Compound	Symmetry	System	Method	Remark	Solution energy (against bulk Sb and diamond) [eV]
zirconium monocarbide	Fm3̄m, no. 225	Sb_C defect	optB86b-vdW on r2SCAN geometries	not checked against measurements	5.10